formula & symmetry & system & functional & result \\
\hline
monoclinic Ag$_2$SiTe$_3$ & Cm, no. 8 & - & r2SCAN & unit-cell edge length a 7.762 Å; b lattice parameter 13.09 Å; c 4.350 Å; density 5.683 g/cm3; nearest-neighbor distance averaged over all atoms 2.610 Å; average distance from Te to its 4 nearest neighbors 2.711 Å \\
tetragonal ordered Sc$_{0.625}$Al$_{0.375}$N & P-4, no. 81 & point defect $\mathrm{C_{N}}$ (next to 2 Al and 2 Sc), 1 out of 16 & HSE06 & unit-cell edge length a 4.719 Å; c 9.281 Å; average bond length at the dopant site (4 nearest neighbors) 2.092 Å; relative change in volume per atom 0.992 % \\
tetragonal Mn$_2$Fe$_9$Co$_5$ & P4/mmm, no. 123 & - & PBEsol & unit-cell edge length a 5.618 Å; c 5.553 Å \\
cubic VRhSb & F-43m, no. 216 & - & r2SCAN & unit-cell edge length a 6.046 Å \\